{"formula": "gallium nitride (GaN)", "case": "pair made of a Fe dopant on a Ga site and a S dopant on a N site, charge 0, spin 2, about Cs symmetry, nucleus: S with 3 Ga at 2.23 to 2.24 Å and 1 Fe at 2.29 Å, part of the defect, 2.29 Å from the atom with the most spin", "xc": "DFT-HSE06", "remark": "the isotropic part lacks core polarization", "sulfur-33 hyperfine interaction principal value closest to zero [MHz]": 10.5, "sulfur-33 hyperfine interaction principal value of second-largest magnitude [MHz]": 10.7, "largest-magnitude principal component of A(³³S) [MHz]": 13.8}
{"formula": "amorphous InGaZnO4 generated with a cooling rate of 3 K/ps", "case": "O atom (bonded to 1 In and 2 Ga; 3.18 Å from the defect) at an O vacancy (charge 0; the missing O was bonded to 2 In and 1 Ga; nearest metals In at 1.4 Å, In at 2.3 Å, Ga at 2.4 Å, In at 3.1 Å and Zn at 3.2 Å)", "xc": "DFT-r2SCAN", "remark": "such values missed their lab check; a learned potential made the glass", "NQCC C_Q for ¹⁷O [MHz]": 4.79, "ηQ": 0.24}
{"formula": "surface-hydroxylated m-HfO2(-111) (2.3 OH_t and 2.3 OH_br per nm²)", "case": "surface O atom (bonded to 3 Hf, and to Ta of the adsorbate; 1.1 Å below the adsorbate-free surface's top heavy atom) beside the adsorbed product of the step O-Ta(NMe2)4* + H2O → O-Ta(NMe2)3(OH)* + HNMe2 (earlier: Ta(NMe2)5 binds at O-H and loses NMe2 as HNMe2), adsorbed at a surface density of 0.76 × 10¹⁴ per cm²", "xc": "r²SCAN ΔSCF on r²SCAN+rVV10 geometries", "remark": "its lab check passed, but had no case like this; the product may have lower forms", "EB(O 1s) (adsorbate-free surface E_vac = 0, calibrated to one experimental line) [eV]": 535.27, "oxygen 1s core-electron binding energy shift (ΔCEBE) from the same level in the substrate [eV]": 0.07, "initial-state part of BE(O 1s) − BE(substrate O 1s) [eV]": 0.16, "final-state component of the O 1s CLS (referenced to the substrate line) [eV]": -0.09}
{"formula": "m-WO3(001), initially bare, θ(HCl) = 2.8 nm⁻²", "case": "removal of one surface atom as H2O(g), A = 1.08 nm² per surface cell", "xc": "r²SCAN+rVV10", "remark": "not checked against measurements; an upper bound", "energy cost of removal at the easiest site found, with any ligands abstracted from the surface [eV]": 1.30}